Calculated properties

MgPtIn4 [I4/mcm] by DFT-r2SCAN -> EFG Vzz (Pt) 3.42 ×10²¹ V/m², EFG asymmetry parameter η at the Pt site 0.00
ZrPd6Pt2 [C2/m] by DFT-r2SCAN -> EFG Vzz (Pt) -7.31 ×10²¹ V/m², EFG asymmetry parameter η at the Pt site 0.74
hexagonal Eu₂PtSi₃ [P6/mmm] by DFT-r2SCAN -> EFG Vzz (Pt) 43.4 ×10²¹ V/m², EFG asymmetry parameter η at the Pt site 0.00, EFG asymmetry parameter η at the Si site 0.51
trigonal RbPuAu₂Sb₂ [P-3m1] by r²SCAN+rVV10 -> EFG Vzz (Au) 37.2 ×10²¹ V/m², EFG asymmetry parameter η at the Au site 0.02